Simulation summary

HSE06 hybrid DFT predicts that cesium carbonate (space group No. 194) has a calculated E_gap of 4.89 eV.

HSE06 hybrid DFT predicts that EuB12H12 (space group No. 159) has a calculated E_gap of 4.66 eV.

r2SCAN meta-GGA predicts that intermetallic Mg2PtGa3 (space group No. 194) has a calculated E_gap of 0.00 eV.

HSE06 hybrid DFT predicts that Na2HgOCl2 (space group No. 63) has a calculated E_gap of 4.56 eV.